Simulation summary

r2SCAN run on strontium indium oxide (Sr7In3O2) [Cmmm], (010) facet finished: r2SCAN molecular adsorption energy of N2 = -1.03 eV
r2SCAN+rVV10 run on 3R-zirconium dichloride [R3m] finished: magnetic moment = 0.00 μB/atom